| Compound | Method | Distance to the nearest Re atom (at its lowest site) [Å] | Height above the clean surface's outermost atom (at its lowest site) [Å] | Bader charge (at its lowest site) [e] | Magnitude of its Hirshfeld spin moment (at its lowest site) [μB] | Energy in the hcp hollow less that in the fcc hollow [eV] |
|---|---|---|---|---|---|---|
| single Sb adatom on the Re(0001) surface | r2SCAN+rVV10 | 2.72 | 2.26 | 0.02 | 0.00 | 0.116 |